Calculated properties

Compound, Symmetry, Case, Functional, Result
Mg3In2Ge3N8, P-4, "Na substituting for Mg (site 1 of 2), 1 in 6", HSE06, energy of substitution 3.26 eV
dialuminum triselenide (Al2Se3), I4_1md, "zinc substituting for aluminum, 1 in 16", PBEsol, energy of substitution 1.66 eV
AuTa4SiC2, P-6m2, -, MACE-MPA-0 (machine-learned potential), V/N 14.3 Å³/atom
IrBaCsH6, F-43m, "(110) surface plane, 11.7 Å film", rSCAN, calculated band gap 2.99 eV